First-principles data

| Crystal | Symmetry | Functional | Remark | E_form [eV/atom] |
|---|---|---|---|---|
| Cu2 Rh1 Zn3 | P4/mmm, no. 123 | DFT (r2SCAN) | - | -0.2 |
| Cu1 Ni1 Sc1 Y1 | F-43m, no. 216 | DFT (r2SCAN) | - | -0.3 |
| Sn2GeSi5 | P-42m | DFT (r2SCAN) | - | 0.1 |
| Hf2 Nb1 Sn1 | P4/mmm, no. 123 | rSCAN | doubtful: it includes the strain energy of another functional's geometry | -0.3 |
| VPd3Cu2 | P4/mmm | hybrid DFT (HSE06) | - | -0.2 |
| Al1 Ca1 Ga1 S4 | Cmcm, no. 63 | r²SCAN+rVV10 | - | -1.5 |
| V3Mn6Al2Ga | Immm | DFT-PBEsol | doubtful | -0.3 |
| Pb4 S1 Sn1 Te4 | R3m, no. 160 | PET-OMAD-S (machine-learned potential) | - | -0.4 |
| Ag1 Ga2 Sc3 | P4/mmm, no. 123 | PET-OMAD-S (machine-learned potential) | - | -0.5 |
| Mg4PdGa | I422 | DFT (LDA) | doubtful: it includes the strain energy of another functional's geometry | -0.4 |
| MgLa2HfO6 | R3 | RPA@r²SCAN | doubtful: it includes the strain energy of another functional's geometry | -3.6 |
| Cd1 Mg1 O3 Zn1 | P2_1/m, no. 11 | DFT (LDA) | doubtful: it includes the strain energy of another functional's geometry | -2.0 |
| Ac1 As3 N1 P1 Zn2 | Cm, no. 8 | DFT (r2SCAN) | - | -0.5 |
| Al1 Au2 La1 | R-3m, no. 166 | mBEEF | - | -0.9 |
| C1 Cu2 N1 V4 | P-3m1, no. 164 | DFT (r2SCAN) | - | -0.4 |
| SrAgSi | P63/mmc | DFT-PBEsol | - | -0.3 |
| Bi1 Mn2 O6 Y1 | R3, no. 146 | DFT (r2SCAN) | - | -2.3 |
| LiTcCl6 | C2/m | hybrid DFT (HSE06) | doubtful: it includes the strain energy of another functional's geometry | -0.8 |
| Al3 Pd2 Y1 | P6/mmm, no. 191 | TPSS | - | -0.8 |
| CaScTaIr2 | I-4m2 | rSCAN | - | -0.7 |
| Al3 Cu3 Pt2 | P-62m, no. 189 | DFT (LDA) | doubtful: it includes the strain energy of another functional's geometry | -0.5 |
| Al7 Lu2 Mg1 | P-4m2, no. 115 | r²SCAN+D3(BJ)-ATM | - | -0.2 |
| BiSeCl | P3m1 | DFT (LDA) | - | -0.7 |
| La2InGa | P4/mmm | SCAN+rVV10 | - | -0.7 |
| Mg3PdGa2Al3 | P-62m | SevenNet-0 (machine-learned potential) | - | -0.3 |
| Mo2 Pt1 S8 W1 | P-6m2, no. 187 | r²SCAN+D3(BJ) | - | -0.7 |
| ZrPdCuSn | F-43m | DFT-PBEsol | - | -0.5 |
| C6 Nb1 Ta4 V1 | P-3m1, no. 164 | DFT (r2SCAN) | - | -0.7 |
| H4 K4 Pd1 Pt1 | Cmmm, no. 65 | DFT (LDA) | doubtful: it includes the strain energy of another functional's geometry | -0.3 |
| Cs1 K1 Li2 S2 | P4mm, no. 99 | DFT (LDA) | - | -1.3 |
| Bi3 Cs3 S1 Se3 Te2 | Cm, no. 8 | PBEsol+D3 | doubtful: it includes the strain energy of another functional's geometry | -0.7 |
| Ba1 Cd1 In1 Pt2 | F222, no. 22 | OFR2 | - | -0.7 |